Calculated properties

At the RPBE//r2SCAN+rVV10 level, the removal of one surface atom as SiH2(g) on H adsorbed on clean Si(100)-p(2×2) with tilted dimers, 5.1 atoms/nm² (periodic surface cell, 1.18 nm² in area) (remark: not checked against measurements; an upper bound) shows a removal energy (at the easiest site found, with any ligands taken from the surface) of 5.50 eV. At the ωB97M-V//ωB97X-D3(BJ) level, gaseous NClBr2 (name: dibromochloroamine) shows a Br 4p share of the orbital emptied by vertical ionization of 42 %, a N 2p share of the orbital emptied by vertical ionization of 34 %, a Cl 3p share of the orbital emptied by vertical ionization of 16 %, a N 2s share of the orbital emptied by vertical ionization of 7 % and a root-mean-square radius of the orbital emptied by vertical ionization of 1.8 Å. According to transition-state theory on r2SCAN+rVV10, the reaction O-H* + Hf(NMe2)4 → O-Hf(NMe2)3* + HNMe2 (Hf(NMe2)4 = tetrakis(dimethylamido)hafnium) at a full inhibitor layer of hexafluoroacetylacetone (enol) (bound by Hhfac + OH* → C5HO2F6* + H2O; 2.5 per nm²) on a-HfO2 with a surface OH coverage of 6.7 per nm² (at a gas pressure of 10 Pa, in a 1.19 nm² simulation cell) (remark: not checked against measurements; a surface atom is drawn up, over an unknown barrier; an unconfirmed saddle; one patch of a glass that a learned potential made; with estimated vibrations) has a Arrhenius activation energy of the reaction from the adsorbed state (250 °C) of 2.08 eV, a log10 of the prefactor of the reaction from the adsorbed state in s⁻¹ (250 °C) of 9.9, a log10 of the rate constant of the reaction from the adsorbed state in s⁻¹ (250 °C) of -10.1, a log10 of the reverse rate constant in s⁻¹ (250 °C) of 8.8 and a log10 of the reaction probability per collision (250 °C) of -23.8. At the r2SCAN+rVV10 level, hydroxylated rutile SnO2(110), with 4.7 terminal OH and 4.7 bridging OH per nm², after replacing 7.0 OH per nm² by F (periodic surface cell, 1.29 nm² in area) (remark: from a provisional projection; sensitive to the slab's thickness) shows a mean ICOHP of the intact back bonds to O before the modification (surface Sn bonded to 1 F of the added atoms) of -4.64 eV and a mean ICOHP of the intact back bonds to O after the modification (surface Sn bonded to 1 F of the added atoms) of -4.67 eV. At the rev-vdW-DF2 level, a parallel-aligned PtSe2 homobilayer with AbC/AbC registry (stacking order: bottom → top, anions: uppercase) (remark: not checked against measurements) shows an interlayer shear mode of rigid layers of 25.9 cm-1 and an interlayer breathing mode of rigid layers of 26.3 cm-1. At the RPBE + transition-state theory with r2SCAN vibrations level, the Si adatom on the Si termination of C40-TaSi2(10-11) (lowest-energy displacement pattern found for the top atoms in the termination's own unit cell) (remark: the same calculation in r2SCAN missed its lab check on pure metals' adatoms) shows a log10 of the defect's own diffusion coefficient in cm²/s at 300 °C (across [010]) of -6.7, a log10 of the surface mass-transport diffusivity δD in cm³/s at 100 °C (across [010], stoichiometric crystal) of -20.5, a log10 of the surface mass-transport diffusivity δD in cm³/s at 300 °C (across [010], stoichiometric crystal) of -16.9 and a log10 of the surface mass-transport diffusivity δD in cm³/s at 400 °C (across [010], stoichiometric crystal) of -16.0. According to ωB97M-V//ωB97X-D3(BJ), the gas-phase dissociation RuCl2(CO)⁺ → RuCl(CO)⁺ + Cl (remark: not checked against measurements; a ground state's spin is unsure) has a dissociation energy at 0 K of 2.58 eV. According to transition-state theory on optB88-vdW//r2SCAN+rVV10, the reaction Ru(tmm)(CO)3 → Ru(tmm)(CO)3* (between the inhibitors; Ru(tmm)(CO)3 = tricarbonyl(trimethylenemethane)ruthenium) at a full inhibitor layer of isopropanol (bound by iPrOH → C3H7O* + ½ H2; 3.8 per nm²) on bare Ru(0001) (1.57 nm² cell, gas at 10 Pa) (remark: not checked against measurements; from a constrained structure, not a true saddle; the top may be a constrained point on the way into the layer; with estimated vibrations) has a log10 of the rate constant of the reaction from the adsorbed state in s⁻¹ (250 °C) of -0.4. At the ωB97M-V//r2SCAN+rVV10 level, the etch reaction ZnF2(s) + 2 NH3(g) → ZnF2(NH3)2(g) of bulk solid ZnF2 (P42/mnm) (remark: only r2SCAN+rVV10 has a lab check's verdict) shows an overall reaction energy per atom removed of 0.99 eV. At the HSE06 level, an O atom (bonded to 1 Si at 1.64 Å and 1 Hf at 1.96 Å with an angle of 127°; 2.0 Å into the amorphous SiO2 from the SiO2/Hf0.5Zr0.5O2 interface nearest the channel's upper face) in a stack of Hf0.5Zr0.5O2/SiO2 on Si(001) (remark: one small model of the interface) shows an intrinsic-atomic-orbital (IAO) charge of O (ground state) of -0.84 e. At the PBE0-D3(BJ)/SMD//B3LYP-D4 level, H2SO5-mediated oxidation of the silicon model compound Si(SiH3)3–H at the Si–H bond in aqueous solution (microsolvated by 3 additional waters, 1 M etchant with its components preassociated, oxidation in a single step) (remark: this method missed its lab check) shows a Gibbs energy of the reactant complex relative to the separated reactants (25 °C) of 39.0 kJ/mol, a Gibbs energy of the transition state relative to the separated reactants (Si-O forms, H-O forms, Si-H breaks, O-O breaks and H transfer, 25 °C) of 108.4 kJ/mol and a Gibbs energy of the product complex relative to the separated reactants (25 °C) of -391.1 kJ/mol. At the PBE0-D3(BJ) level, the gas-phase reaction ZrCl2(OH)2 → ZrCl(OH)2 + Cl (remark: not checked against measurements) shows a bond dissociation enthalpy at 298 K of 486.4 kJ/mol and a reaction entropy at 298 K and 1 bar of 130 J/(mol K). According to r2SCAN, wurtzite GaN alloyed with Li and P at 8.33% and 8.33% of the cation sites, respectively (fully relaxed, single Ga40Li4P4N48 SQS) (remark: the same calculation in r2SCAN+rVV10 missed its lab check) has an optical permittivity perpendicular to c of 5.37 and an optical permittivity along c of 5.56. According to r2SCAN+rVV10//rev-vdW-DF2, CH3CHCH(ads) → CH2CHCH(ads) + H(ads) on Si-terminated PtSi(011) (axes b < a < c) (remark: the same calculation in rev-vdW-DF2 missed its lab check) has an activation barrier from the adsorbed reactant of 0.81 eV. According to r2SCAN+rVV10, wurtzite Zn0.67Mg0.33O with La on 8.33% of the cation sites and compensating vacancies on 4.17% of the cation sites (stress-free, one quasi-random Zn26Mg16La4O48 cell) has a volume per cation site of 24.21 Å³, a c/a ratio of 1.593 and a mean internal parameter u of 0.3864. According to ωB97M-V//r2SCAN+rVV10, HfCp(NMe2)3 adsorbed on hydroxylated anatase TiO2(001), with 4.7 terminal OH per nm² (coverage 0.78 per nm², reacted: HfC11H24N3 (with H from the surface, on O)) (remark: not checked against measurements; the real surface's reconstruction is left out; other products may be lower) has a reactive adsorption energy from the gas (negative if exothermic) of -1.94 eV. According to r2SCAN, a Zn dopant on a B site in cubic BN (remark: this charge state isn't settled) has a Bader charge of the Zn atom (defect charge +1) of 1.22 e and a Bader charge of the Zn atom (defect charge -1) of 1.14 e. According to PBEsol on HSE06 geometries, B on Ga's site next to a vacancy of Ga in wurtzite GaN (P63mc) (charge -1, spin 1, about C1 symmetry, nucleus: Ga with 4 N at 1.93 to 2.00 Å, 2.0 Å from the atom with the most spin) (remark: the isotropic part lacks core polarization) has an isotropic ⁶⁹Ga hyperfine coupling a of -40.4 MHz and an axial ⁶⁹Ga hyperfine coupling b (A∥ = a + 2b) of 1.45 MHz. At the a collision-limit estimate on PBE0-D3(BJ) level, the gas-phase reaction Ni(CO)3(OH2) → Ni(CO)2(OH2) + CO (remark: not checked against measurements) shows a log10 of an upper bound on the high-pressure rate constant in s⁻¹ (200 °C) of 5.2, a log10 of an upper bound on the high-pressure rate constant in s⁻¹ (300 °C) of 7.4 and a log10 of an upper bound on the high-pressure rate constant in s⁻¹ (400 °C) of 8.9. At the RPBE on r2SCAN+rVV10 geometries level, single Pt atom on freestanding pristine monolayer 1T-PtSe2 (remark: the same calculation in r2SCAN+rVV10 missed its lab check) shows an energy relative to the free atom (at the transition state for passing through) of -1.04 eV. At the rev-vdW-DF2 level, cyclo[CH(SiCl3)CHCHCHCH](ads) on RhSi(011) (Si-terminated, MnP prototype, b < a < c) shows a zero-point energy change on adsorption of 0.03 eV, a net Bader charge on the adsorbate of -1.18 e, a work function change on adsorption (one adsorbate per 1.58 nm²) of 0.14 eV and a highest harmonic wavenumber of the adsorbate of 3105 cm-1. According to HSE06, rock-salt SnP (geometry optimized at the r²SCAN level) has a mean Fermi velocity of 15.6 ×10⁵ m/s. At the r2SCAN level, an H atom (neighbours Ga at 1.65 Å (which has 3 O), In at 1.96 Å (3 O); nearest O at 2.78 and 2.80 Å) at an O vacancy holding one H (charge -1; as H on metal; the missing O was bonded to 2 In and 1 Ga; nearest metals Ga at 1.9 Å, In at 2.0 Å, In at 3.1 Å, Zn at 3.1 Å and In at 3.8 Å) in amorphous InGaZnO4 with a low mass density of 4.75 g cm⁻³ (remark: such values missed their lab check, which had only other elements; a learned potential made the glass; it may ionize in a larger cell; metals trap two of the electrons, and in HSE06 such forms are almost never as stable as charge +1) shows a quadrupole coupling C_Q of ²H of 0.056 MHz and a field-gradient asymmetry η of 0.56. According to CCSD(T)//PBE0-D3(BJ), the gas-phase reaction GaMe3(NHMe2) → GaMe3 + HNMe2 has a bond dissociation enthalpy at 298 K of 90.8 kJ/mol.